Computed values

When KCu(CN)₂ (space group C2/m, #12) is calculated with DFT (r2SCAN), the calculated least direct gap is 3.55 eV.